DFT results

At the r2SCAN with spin–orbit coupling level, mobile electrons in WMo3Te2S6 (P-6m2, No. 187) (remark: The undoped crystal's own electrons and holes change the coefficient by 10 μV/K or more up to 10²⁰ per cm³ at 300 K, up to 10²⁰ at 600 K and up to 10²¹ at 900 K, and the second set's often at heavier doping and lower temperature too. Those values, of which some even have their sign reversed, hang on the overlap, and on giving electrons and holes the same relaxation time. r2SCAN can close a real gap) shows a thermopower S with 1e+18 carriers/cm³ at 900 K of -2 μV/K, a thermopower S with 1e+19 carriers/cm³ at 900 K of -3 μV/K, a thermopower S with 1e+20 carriers/cm³ at 900 K of -16 μV/K and a thermopower S with 1e+21 carriers/cm³ at 900 K of -70 μV/K.

At the HSE06 with spin–orbit coupling level, holes in Ag2CdSnTe2Se2 (Fmm2, No. 42) shows a thermopower S with 1e+18 carriers/cm³ at 900 K of -69 μV/K, a thermopower S with 1e+19 carriers/cm³ at 900 K of 317 μV/K, a thermopower S with 1e+20 carriers/cm³ at 900 K of 256 μV/K and a thermopower S with 1e+21 carriers/cm³ at 900 K of 113 μV/K.

At the r2SCAN with spin–orbit coupling level, mobile electrons in Rh6Sn5B2 (P-62m, No. 189) (remark: The undoped crystal's own electrons and holes change the coefficient by 10 μV/K or more up to 10²¹ per cm³ at 300 K, up to 10²¹ at 600 K and up to 10²¹ at 900 K, and the second set's often at heavier doping and lower temperature too. Those values, of which some even have their sign reversed, hang on the overlap, and on giving electrons and holes the same relaxation time. r2SCAN can close a real gap. HSE06 gives these bands no gap) shows a thermopower S with 1e+18 carriers/cm³ at 900 K of 1 μV/K, a thermopower S with 1e+19 carriers/cm³ at 900 K of 1 μV/K, a thermopower S with 1e+20 carriers/cm³ at 900 K of 0 μV/K and a thermopower S with 1e+21 carriers/cm³ at 900 K of -4 μV/K.

According to r2SCAN with spin–orbit coupling, mobile electrons in Sr5Nb4O15 (P-3m1, No. 164) has a thermopower S with 1e+18 carriers/cm³ at 900 K of -784 μV/K, a thermopower S with 1e+19 carriers/cm³ at 900 K of -586 μV/K, a thermopower S with 1e+20 carriers/cm³ at 900 K of -389 μV/K and a thermopower S with 1e+21 carriers/cm³ at 900 K of -199 μV/K.

According to HSE06 with spin–orbit coupling, electrons in LiTa3O8 (C2/c) has a thermopower S with 1e+18 carriers/cm³ at 900 K of -722 μV/K, a thermopower S with 1e+19 carriers/cm³ at 900 K of -523 μV/K, a thermopower S with 1e+20 carriers/cm³ at 900 K of -326 μV/K and a thermopower S with 1e+21 carriers/cm³ at 900 K of -136 μV/K.

At the r2SCAN with spin–orbit coupling level, holes in AgSb(PO4)2 (P-3) shows a thermopower S with 1e+18 carriers/cm³ at 900 K of 816 μV/K, a thermopower S with 1e+19 carriers/cm³ at 900 K of 618 μV/K, a thermopower S with 1e+20 carriers/cm³ at 900 K of 420 μV/K and a thermopower S with 1e+21 carriers/cm³ at 900 K of 228 μV/K.

At the r2SCAN with spin–orbit coupling level, electrons in ErPtSb (F-43m) (remark: The undoped crystal's own electrons and holes change the coefficient by 10 μV/K or more up to 10¹⁸ per cm³ at 600 K and up to 10¹⁹ at 900 K, and the second set's often at heavier doping and lower temperature too. Those values hang on the gap, and on giving electrons and holes the same relaxation time. In the DFT code and without spin-orbit coupling, HSE06 gives these bands a gap of 0.67 eV) shows a thermopower S with 1e+18 carriers/cm³ at 900 K of -7 μV/K, a thermopower S with 1e+19 carriers/cm³ at 900 K of -155 μV/K, a thermopower S with 1e+20 carriers/cm³ at 900 K of -276 μV/K and a thermopower S with 1e+21 carriers/cm³ at 900 K of -165 μV/K.

At the r2SCAN with spin–orbit coupling level, mobile electrons in Zn3GaB6PO12 (R3m, No. 160) shows a thermopower S with 1e+18 carriers/cm³ at 900 K of -589 μV/K, a thermopower S with 1e+19 carriers/cm³ at 900 K of -392 μV/K, a thermopower S with 1e+20 carriers/cm³ at 900 K of -208 μV/K and a thermopower S with 1e+21 carriers/cm³ at 900 K of -92 μV/K.

At the HSE06 with spin–orbit coupling level, holes in SrY2Si2S8 (Cc, No. 9) (remark: The holes are so heavy that they may hop rather than move in bands, which the calculation assumes) shows a thermopower S with 1e+18 carriers/cm³ at 900 K of 782 μV/K, a thermopower S with 1e+19 carriers/cm³ at 900 K of 584 μV/K, a thermopower S with 1e+20 carriers/cm³ at 900 K of 386 μV/K and a thermopower S with 1e+21 carriers/cm³ at 900 K of 191 μV/K.

According to HSE06 with spin–orbit coupling, holes in cubic antiperovskite Ca3GeO has a thermopower S with 1e+18 carriers/cm³ at 900 K of 136 μV/K, a thermopower S with 1e+19 carriers/cm³ at 900 K of 299 μV/K and a thermopower S with 1e+20 carriers/cm³ at 900 K of 162 μV/K.

At the HSE06 with spin–orbit coupling level, holes in bismuth scandate (R3c, No. 161) shows a thermopower S with 1e+18 carriers/cm³ at 900 K of 871 μV/K, a thermopower S with 1e+19 carriers/cm³ at 900 K of 672 μV/K, a thermopower S with 1e+20 carriers/cm³ at 900 K of 474 μV/K and a thermopower S with 1e+21 carriers/cm³ at 900 K of 275 μV/K.

According to r2SCAN with spin–orbit coupling, electrons in AgPN2 (I-42d) has a thermopower S with 1e+18 carriers/cm³ at 900 K of -544 μV/K, a thermopower S with 1e+19 carriers/cm³ at 900 K of -348 μV/K and a thermopower S with 1e+20 carriers/cm³ at 900 K of -165 μV/K.

At the r2SCAN with spin–orbit coupling level, mobile electrons in BiTiNbO6 (P1, No. 1) shows a thermopower S with 1e+18 carriers/cm³ at 900 K of -732 μV/K, a thermopower S with 1e+19 carriers/cm³ at 900 K of -534 μV/K, a thermopower S with 1e+20 carriers/cm³ at 900 K of -338 μV/K and a thermopower S with 1e+21 carriers/cm³ at 900 K of -149 μV/K.

According to r2SCAN with spin–orbit coupling, holes in CdZnGe2P4 (I-4, No. 82) has a thermopower S with 1e+18 carriers/cm³ at 900 K of 692 μV/K, a thermopower S with 1e+19 carriers/cm³ at 900 K of 496 μV/K, a thermopower S with 1e+20 carriers/cm³ at 900 K of 302 μV/K and a thermopower S with 1e+21 carriers/cm³ at 900 K of 131 μV/K.

At the HSE06 with spin–orbit coupling level, mobile electrons in Th2Re2Si2C (C2/m, No. 12) shows a thermopower S with 1e+18 carriers/cm³ at 900 K of -15 μV/K, a thermopower S with 1e+19 carriers/cm³ at 900 K of -15 μV/K, a thermopower S with 1e+20 carriers/cm³ at 900 K of -21 μV/K and a thermopower S with 1e+21 carriers/cm³ at 900 K of -52 μV/K.

At the r2SCAN with spin–orbit coupling level, electrons in orthorhombic ZnGeN2 (Pna21) shows a thermopower S with 1e+18 carriers/cm³ at 900 K of -434 μV/K, a thermopower S with 1e+19 carriers/cm³ at 900 K of -242 μV/K and a thermopower S with 1e+20 carriers/cm³ at 900 K of -89 μV/K.